At the DFT-r2SCAN level, BaSrHf2N4 (P4/nmm) shows a density of 7.65 g/cm³, an energy above competing phases of 4 meV/atom and a cohesive energy of 6.06 eV/atom.
According to r²SCAN+rVV10, Al2C2O8 (Pbam) has a density of 2.31 g/cm³, an energy above competing phases of 242 meV/atom and a cohesive energy of 5.67 eV/atom.
Experiment gives Br2Sr (P4/n) a density of 4216 kg/m³, or 4.216 g/cm³ (297 K) and a cohesive energy of 3.83 eV per atom (heats of formation). According to DFT-r2SCAN, Br2Sr (Pbca) has a density of 4.03 g/cm³, an energy above competing phases of -829 meV/atom and a cohesive energy of 3.91 eV/atom.
At the r²SCAN+U level, Fe3GaLi4Mn8O16 (P-4m2) shows a density of 4.09 g/cm³ and an energy above competing phases of 24 meV/atom.
According to DFT-r2SCAN, SrCdHf2O6 (Pmc21) has a density of 8.32 g/cm³, an energy above competing phases of 26 meV/atom and a cohesive energy of 6.45 eV/atom.
At the r²SCAN+rVV10 level, Al4(P2S6)3 (C2) shows a density of 2.52 g/cm³, an energy above competing phases of -16 meV/atom and a cohesive energy of 3.90 eV/atom.
According to r²SCAN+rVV10, LiHg4SbTe3 (P-43m) has a density of 7.66 g/cm³, an energy above competing phases of 71 meV/atom, a cohesive energy of 1.87 eV/atom and a states at Fermi level of 0.01 per eV per atom.
At the r²SCAN+U level, Mn3TiO6 (P31m) shows a density of 4.81 g/cm³ and an energy above competing phases of 97 meV/atom.
At the DFT-r2SCAN level, Cu2RhO2F (R-3m) shows a density of 6.18 g/cm³, an energy above competing phases of 88 meV/atom and a cohesive energy of 4.20 eV/atom.
According to r²SCAN+rVV10, HgSe4Th (C2/m) has a density of 7.29 g/cm³ and a cohesive energy of 4.06 eV/atom.
At the DFT-r2SCAN level, GaNb3N6 (R3) shows a density of 6.31 g/cm³, an energy above competing phases of 192 meV/atom and a cohesive energy of 5.88 eV/atom.
According to DFT-r2SCAN, SrZrN2 (P-6m2) has a density of 5.96 g/cm³ and a cohesive energy of 5.59 eV/atom.